Computed values

Q: What does r2SCAN+rVV10 give for rhombohedral CsInO (R3m) (remark: without LO-TO splitting)?
A: The highest Γ-point phonon frequency is 339 cm⁻¹.